| compound | case | method | remark | thermodynamic charge transition level ε(+1/0) referenced to the Si0.75Ge0.25 valence band maximum [eV] |
|---|---|---|---|---|
| near-interface V_O–H complex for SiO2 on Si0.75Ge0.25(001) pseudomorphically strained to Si | within non-crystalline SiO2, 5.6 Å from interface no. 1 | HISS | one site in one model; the same calculation in HSE06 missed its lab check | 0.61 |